PBE0-D3(BJ) run on the gas-phase reaction SiCl2(NMe2)2 → SiCl(NMe2)2 + Cl finished: interatomic distance from silicon to the chlorine atom of the leaving ligand in the reactant = 2.062 Å, total Mayer-Wiberg bond order to the leaving ligand = 0.83, relaxed bond force constant k_relaxed for the bond that dissociates = 255 N/m, Bader charge of the leaving ligand in the reactant = -0.78 e, D_e to unrelaxed fragments = 480 kJ/mol
PBE0-D3(BJ) run on gas-phase reaction SiMeCl3 → SiMeCl2 + Cl finished: interatomic distance from silicon to the chlorine atom of the leaving ligand in the reactant = 2.040 Å, total Mayer-Wiberg bond order to the leaving ligand = 0.89, relaxed bond force constant k_relaxed for the bond that dissociates = 287 N/m, Bader charge of the leaving ligand in the reactant = -0.76 e, D_e to unrelaxed fragments = 464 kJ/mol
PBE0-D3(BJ) run on the gas-phase reaction SiCl3(NH2) → SiCl2(NH2) + Cl finished: interatomic distance from silicon to the chlorine atom of the leaving ligand in the reactant = 2.043 Å, total Mayer-Wiberg bond order to the leaving ligand = 0.86, relaxed bond force constant k_relaxed for the bond that dissociates = 280 N/m, Bader charge of the leaving ligand in the reactant = -0.76 e, D_e to unrelaxed fragments = 460 kJ/mol
PBE0-D3(BJ) run on the gas-phase reaction SiF3Cl → SiF3 + Cl finished: interatomic distance from silicon to the chlorine atom of the leaving ligand in the reactant = 2.000 Å, total Mayer-Wiberg bond order to the leaving ligand = 0.97, relaxed bond force constant k_relaxed for the bond that dissociates = 347 N/m, Bader charge of the leaving ligand in the reactant = -0.74 e, D_e to unrelaxed fragments = 486 kJ/mol